Q: What does rev-vdW-DF2 give for a 2D slab of Fe₆SSe₅ in #6 (1 monolayer) (remark: doubtful)?
A: The cleavage energy E_cl is 0.38 J m-2.